DFT results

Si vacancy near the SiO₂/Si₀.₇₅Ge₀.₂₅(001) interface (Si₀.₇₅Ge₀.₂₅ strained to Si), 4.8 Å into the Si0.75Ge0.25 from interface 2, at a site bonded to 1 Ge + 3 Si / HSE06 (remark: one site in one model; a nearby site is lower; a lower state of another sort isn't counted; includes a wider rearrangement of the stack; this method missed its lab check; includes rebonding) / Franck–Condon (vertical) charge transition level, -1 → -2, above the Si₀.₇₅Ge₀.₂₅ valence band edge 1.12 eV / reorganisation energy released in charge state -2 after vertical charge transition from -1 0.22 eV / Franck–Condon (vertical) charge transition level, -2 → -1, above the Si₀.₇₅Ge₀.₂₅ valence band edge 0.51 eV / reorganisation energy released in charge state -1 after vertical charge transition from -2 0.39 eV / ΔQ (-1/-2) 13.1 amu^½ Å